{"compound": "Ag3SbI6", "space_group": "R3", "method": "r²SCAN+rVV10", "magnetic moment [μB per atom]": 0.00}